Simulation summary

At the r2SCAN level, the Si_Mn^0 defect (next to 11 Mn and 1 Si) in Mn8Si (space group I4/mmm) (27-atom supercell) (remark: doubtful) shows a mean outward displacement of first-shell atoms from the defect site of 0.023 Å and a largest atomic shift in the host crystal of 0.080 Å.

At the HSE06 level, Tl2S2Te (space group Cmc21) shows a calculated minimum direct band gap of 1.141 eV.

According to PBEsol, the (11-20) surface of Ba3As (space group R-3m) (slab thickness = 9.2 Å) has a surface energy γ of 0.43 J/m^2.

At the r²SCAN+SOC level, the (100) surface of IrPdZnSn (space group I-4m2) (slab thickness = 6.2 Å) shows an electronic density of states near the Fermi level (within about 0.2 eV) of 0.475 states/eV per atom.

According to HSE06, the Ni_W defect in δ-WN (1-in-18 replacement) has a substitutional energy of -1.80 eV.

At the r2SCAN level, a neutral O interstitial in CoPdAs6 (space group C2/m) (32-atom cell) shows a largest atomic shift in the host crystal of 0.487 Å.

At the optB88-vdW level, TiGaO3 (space group R3c) shows an electronic density of states near the Fermi level (within about 0.4 eV) of 0.570 states/eV per atom, a spin polarisation in the vicinity of the Fermi level of 93.76 % and a largest on-site spin moment of 0.876 Bohr magnetons.

According to HSEsol+SOC, the (110) surface of SrLaAgIn (space group F-43m) (slab thickness = 5.5 Å) has a calculated band gap of 0.00 eV.

According to HSE12, the O_N defect (site 2 of 2) in Nb8CN3 (space group P-3m1) (1-in-12 replacement) has an electronic density of states near the Fermi level (within about 0.4 eV) of 0.313 states/eV per atom.

At the HSE06 level, Y2Ni2Sn (space group Immm) shows an electronic density of states near the Fermi level (within about 0.2 eV) of 0.441 states/eV per atom.

At the r2SCAN level, the (010) surface of Ba2SrTaO6 (space group C2/m) (slab thickness = 6.0 Å) shows an E_vac − E_F of 4.68 eV.

At the HSE06 level, the (110) surface of Ba2V2O7 (space group C2/m) (slab thickness = 6.2 Å) shows an ionization potential of 6.46 eV.

According to r2SCAN, a neutral H interstitial in MgCd2SeTe2 (space group P3m1) (36-atom cell, from the pure elements) has an E_f of 1.78 eV.

According to r2SCAN, ZrTiPt2Si2 (space group R3m) has a cell length a of 4.228 Å and a c of 20.84 Å.

According to HISS, a neutral La interstitial in LaRuNAs (space group P4/nmm) (32-atom cell) has an electronic density of states near the Fermi level (within about 0.4 eV) of 0.162 states/eV per atom.

According to MACE-MPA-0 (machine-learned potential), Cd3Zn13Au2Se12Te6 (space group Cm) (intermediate defect pair) has a pair binding energy (negative = bound) of 0.009 eV.

At the PBEsol level, the Pb_Al defect in KAg2AlF6 (space group R-3) (1-in-4 replacement) shows a calculated maximum bandgap in the neighbourhood of the Fermi energy of 2.388 eV and a calculated E_gap (HOMO-LUMO) of 0.000 eV.

At the PBEsol+SOC level, Mg2InSbN4 (space group Pmn21) shows a calculated maximum bandgap in the neighbourhood of the Fermi energy of 1.075 eV and a calculated E_gap (HOMO-LUMO) of 1.075 eV.

According to r²SCAN+rVV10, SrV3O8 (space group C2/m) (remark: doubtful: it includes the strain energy of another functional's geometry) has a formation energy of -2.79 eV per atom.

At the PBEsol level, Y4BiTe3 (space group I4/mmm) shows an elastic stiffness coefficient c33 of 170.2 GPa, an elastic stiffness coefficient c44 of 12.39 GPa, a Poisson's ratio (Voigt–Reuss–Hill average) of 0.311, a longitudinal wave speed c_L in a polycrystal of 3.917 km/s, a polycrystalline shear wave velocity of 2.053 km/s and a Debye characteristic temperature from elastic data of 223.4 K.

According to PBEsol+D3(BJ), the Al_Pb^0 defect (site 2 of 2) in NaAlPb2O6 (space group R3) (40-atom supercell) has a cell spin magnetic moment of 1 Bohr magnetons and a largest on-site spin moment of 0.202 Bohr magnetons.

At the HSE06 level, the Se_Br defect in Fr2LaAgBr6 (space group Fm-3m) (1-in-18 replacement) shows a calculated maximum bandgap in the neighbourhood of the Fermi energy of 3.234 eV, a calculated E_gap (HOMO-LUMO) of 0.660 eV, a cell spin magnetic moment of 1 Bohr magnetons and a largest on-site spin moment of 0.325 Bohr magnetons.

According to PBEsol, the (100) surface of Ba6Mg2In (space group Fmmm) (12.1 Å film) has an E_vac − E_F of 2.58 eV.

According to r2SCAN, SrGa2S4 (space group I422) has a bulk modulus B of 40 GPa.